Computed values

harmonic transition-state theory on optB88-vdW//rev-vdW-DF2 predicts that the reaction AlH3(N(CH3)3)* → AlH2(N(CH3)3)* + H* on Ir(111) precovered with 11.6 F per nm² (1.03 nm² cell) (remark: the same calculation in rev-vdW-DF2 missed its lab check on clean surfaces' barriers; it may split as it lands; the saddle has no imaginary mode on a rigid slab; may be too fast, as any rise to the separated fragments isn't counted) has a log10 kf(200 °C) in s⁻¹ of 10.6, a log10 kf(300 °C) in s⁻¹ of 10.9 and a log10 kf(400 °C) in s⁻¹ of 11.1.

harmonic transition-state theory on optB88-vdW//rev-vdW-DF2 predicts that the reaction Al(CH3)F* → Al(CH3)* + F* on Rh(211) (remark: the same calculation in rev-vdW-DF2 missed its lab check on barriers) has a log10 kf(200 °C) in s⁻¹ of 5.2, a log10 kf(300 °C) in s⁻¹ of 6.6, a log10 kf(400 °C) in s⁻¹ of 7.6 and a common logarithm of the rate constant of the back reaction in s⁻¹ per site, at 300 °C and unit coverages of 9.8.

harmonic transition-state theory on optB88-vdW//rev-vdW-DF2 predicts that the reaction MoO2I* → MoO2* + I* on Mo(321) (remark: the same calculation in rev-vdW-DF2 missed its lab check on barriers) has a log10 kf(200 °C) in s⁻¹ of 10.8, a log10 kf(300 °C) in s⁻¹ of 11.1, a log10 kf(400 °C) in s⁻¹ of 11.2 and a common logarithm of the rate constant of the back reaction in s⁻¹ per site, at 300 °C and unit coverages of 3.1.

harmonic transition-state theory on r²SCAN+rVV10//rev-vdW-DF2 gives decomposition of adsorbed CHCHCHCCH to adsorbed CHCHCCH and adsorbed CH on Al-terminated θ-CuAl₂(001) (remark: the same calculation in rev-vdW-DF2 missed its lab check on barriers) a log10 kf(200 °C) in s⁻¹ of -0.8, a log10 kf(300 °C) in s⁻¹ of 1.6, a log10 kf(400 °C) in s⁻¹ of 3.3 and a common logarithm of the rate constant of the back reaction in s⁻¹ per site, at 300 °C and unit coverages of 2.2.

harmonic transition-state theory on optB88-vdW//rev-vdW-DF2 predicts that bond cleavage in SiIOH* yielding OH* and SiI* on a hexagonal MoSi₂(101̄1) surface terminated by Si atoms (remark: the same calculation in rev-vdW-DF2 missed its lab check on barriers) has a log10 kf(200 °C) in s⁻¹ of 10.8, a log10 kf(300 °C) in s⁻¹ of 11.1, a log10 kf(400 °C) in s⁻¹ of 11.4 and a common logarithm of the rate constant of the back reaction in s⁻¹ per site, at 300 °C and unit coverages of 8.3.

harmonic transition-state theory on r²SCAN+rVV10//rev-vdW-DF2 gives the Al(CH₃)₃Cl + RuCl(CO)₃ → Ru(CH₃)Cl(CO)₃ + Al(CH₃)₂Cl reaction with all species adsorbed on Al-terminated RuAl(100) (remark: the same calculation in rev-vdW-DF2 missed its lab check on barriers; an adsorbate has partly split) a log10 of the forward rate constant in site⁻¹ s⁻¹ at 200 °C and unit coverages of -0.8, a log10 of the forward rate constant in site⁻¹ s⁻¹ at 300 °C and unit coverages of 1.7 and a log10 of the forward rate constant in site⁻¹ s⁻¹ at 400 °C and unit coverages of 3.5.

harmonic transition-state theory on optB88-vdW//rev-vdW-DF2 predicts that the reaction CH3NC(CH2)O* + O* → CH3NC(CH)O* + OH* on Ru(10-11) (remark: the same calculation in rev-vdW-DF2 missed its lab check on barriers) has a log10 of the forward rate constant in site⁻¹ s⁻¹ at 200 °C and unit coverages of -0.6, a log10 of the forward rate constant in site⁻¹ s⁻¹ at 300 °C and unit coverages of 1.8, a log10 of the forward rate constant in site⁻¹ s⁻¹ at 400 °C and unit coverages of 3.5 and a common logarithm of the rate constant of the back reaction in s⁻¹ per site, at 300 °C and unit coverages of 5.0.

harmonic transition-state theory on optB88-vdW//rev-vdW-DF2 gives the step in which adsorbed CH₃C(N)CHO and adsorbed O react to give adsorbed CH₃C(N)CO and adsorbed OH on Cu(111) (remark: the same calculation in rev-vdW-DF2 missed its lab check on barriers) a log10 of the forward rate constant in site⁻¹ s⁻¹ at 200 °C and unit coverages of 3.3, a log10 of the forward rate constant in site⁻¹ s⁻¹ at 300 °C and unit coverages of 5.2, a log10 of the forward rate constant in site⁻¹ s⁻¹ at 400 °C and unit coverages of 6.6 and a common logarithm of the rate constant of the back reaction in s⁻¹ per site, at 300 °C and unit coverages of 5.3.

harmonic transition-state theory on RPBE//rev-vdW-DF2 predicts that the reaction Si2H6* → SiH3SiH2* + H* on Si-terminated C54-TiSi2(111) precovered with 8.8 Si per nm² (1.36 nm² cell) (remark: the reactant is unbound in this method, so this means little) has a log10 kf(200 °C) in s⁻¹ of 2.5, a log10 kf(300 °C) in s⁻¹ of 4.1 and a log10 kf(400 °C) in s⁻¹ of 5.3.

harmonic transition-state theory on rev-vdW-DF2 gives SiBrN(CH₃)₂_ads → SiN(CH₃)₂_ads + Br_ads on silicon-terminated TaSi₂(101̄2) (remark: this method missed its lab check on barriers) a log10 kf(200 °C) in s⁻¹ of 7.1, a log10 kf(300 °C) in s⁻¹ of 8.2, a log10 kf(400 °C) in s⁻¹ of 9.0 and a common logarithm of the rate constant of the back reaction in s⁻¹ per site, at 300 °C and unit coverages of 5.2.

harmonic transition-state theory on r²SCAN+rVV10//rev-vdW-DF2 gives the reaction of adsorbed Ti(CH₃)Cl₃ with adsorbed H to give adsorbed TiCl₃ and adsorbed CH₄ on Al-terminated γ-TiAl(110) (remark: the same calculation in rev-vdW-DF2 missed its lab check on barriers; a much lower path may exist; the slab's lower magnetic state isn't used) a log10 of the forward rate constant in site⁻¹ s⁻¹ at 200 °C and unit coverages of -2.9, a log10 of the forward rate constant in site⁻¹ s⁻¹ at 300 °C and unit coverages of 0.0 and a log10 of the forward rate constant in site⁻¹ s⁻¹ at 400 °C and unit coverages of 2.0.

harmonic transition-state theory on RPBE//rev-vdW-DF2 gives the dissociation step *Ni(PF₃)₂ → *Ni(PF₃) + *PF₃ on the (110) facet of NiAl terminated by both Al and Ni a log10 kf(200 °C) in s⁻¹ of 6.5, a log10 kf(300 °C) in s⁻¹ of 7.6, a log10 kf(400 °C) in s⁻¹ of 8.3 and a common logarithm of the rate constant of the back reaction in s⁻¹ per site, at 300 °C and unit coverages of 9.5.

harmonic transition-state theory on RPBE//rev-vdW-DF2 predicts that ligand dissociation (Al(CH₃CH(CH₂)CH₃)3Cl* → Al(CH₃CH(CH₂)CH₃)2Cl* + CH₃CH(CH₂)CH₃*) on the Al termination of Al₃Ta(110) (remark: an earlier saddle may be higher; only an estimate, as no saddle converged; further bonds break past the saddle) has a log10 kf(200 °C) in s⁻¹ of 6.9, a log10 kf(300 °C) in s⁻¹ of 8.0 and a log10 kf(400 °C) in s⁻¹ of 8.7.

harmonic transition-state theory on RPBE//rev-vdW-DF2 gives COOH* → CO* + OH* over the Si-terminated (011) facet of PtSi (b < a < c) a log10 kf(200 °C) in s⁻¹ of 5.1, a log10 kf(300 °C) in s⁻¹ of 6.4, a log10 kf(400 °C) in s⁻¹ of 7.3 and a common logarithm of the rate constant of the back reaction in s⁻¹ per site, at 300 °C and unit coverages of -1.5.

harmonic transition-state theory on optB88-vdW//rev-vdW-DF2 predicts that the reaction CpH* → (Cp)* + H* on Si-terminated IrSi(011) (axes b < a < c) (remark: the same calculation in rev-vdW-DF2 missed its lab check on barriers) has a log10 kf(200 °C) in s⁻¹ of 3.8, a log10 kf(300 °C) in s⁻¹ of 5.5, a log10 kf(400 °C) in s⁻¹ of 6.7, a common logarithm of the rate constant of the back reaction in s⁻¹ per site, at 300 °C and unit coverages of 7.5 and a base-10 logarithm of the reactive sticking coefficient at 300 °C of 0.0.

harmonic transition-state theory on optB88-vdW//rev-vdW-DF2 predicts that the elementary step NH₃* + I* → NH₂* + HI* on Ni/Si-terminated NiSi(111) (remark: the same calculation in rev-vdW-DF2 missed its lab check on barriers) has a log10 of the forward rate constant in site⁻¹ s⁻¹ at 200 °C and unit coverages of 0.8, a log10 of the forward rate constant in site⁻¹ s⁻¹ at 300 °C and unit coverages of 3.2, a log10 of the forward rate constant in site⁻¹ s⁻¹ at 400 °C and unit coverages of 4.9 and a common logarithm of the rate constant of the back reaction in s⁻¹ per site, at 300 °C and unit coverages of 12.3.

harmonic transition-state theory on RPBE//rev-vdW-DF2 predicts that the reaction MoF5* + SiI3* → MoF4* + SiFI3* on Si-terminated Mo3Si(110) has a log10 of the forward rate constant in site⁻¹ s⁻¹ at 200 °C and unit coverages of -2.1, a log10 of the forward rate constant in site⁻¹ s⁻¹ at 300 °C and unit coverages of 0.5 and a log10 of the forward rate constant in site⁻¹ s⁻¹ at 400 °C and unit coverages of 2.3.

harmonic transition-state theory on rev-vdW-DF2 gives CH₂_ads → CH_ads + H_ads on silicon-terminated Mo₅Si₃(110) (remark: this method missed its lab check on barriers) a log10 kf(200 °C) in s⁻¹ of 7.9, a log10 kf(300 °C) in s⁻¹ of 8.8, a log10 kf(400 °C) in s⁻¹ of 9.4 and a common logarithm of the rate constant of the back reaction in s⁻¹ per site, at 300 °C and unit coverages of 6.0.

harmonic transition-state theory on r²SCAN+rVV10//rev-vdW-DF2 predicts that the reaction SiOH* → OH* + Si* on Si-terminated tetragonal WSi2(112) (remark: the same calculation in rev-vdW-DF2 missed its lab check on barriers; no saddle, as the path falls straight to the products) has a log10 kf(200 °C) in s⁻¹ of 7.1, a log10 kf(300 °C) in s⁻¹ of 8.1, a log10 kf(400 °C) in s⁻¹ of 8.7 and a common logarithm of the rate constant of the back reaction in s⁻¹ per site, at 300 °C and unit coverages of 3.5.